Formula  Space group  Theory  Remark  Result
Pu2C3-type Ce2C3  -  r2SCAN  One compound that might be among its lowest competing phases, Ce4C7 (structure by analogy, space group P2_1/c, with 44 atoms in its primitive cell), went uncalculated, so the energy above the hull may be too low  energy above the convex hull 0.0 meV atom⁻¹
GdScGe2O7  #5  r2SCAN  -  m_h* at 9° from [10−1] 1.4 m_e; m_h* at 11° from [101] 5.4 m_e; b-axis hole effective mass 7.7 m_e